Computed values

(10-2)-oriented G-type lanthanum disilicate surface by the study of adsorption in HSE06 (starting from r²SCAN's structures) → OH adsorption energy (HSE06) 2.28 eV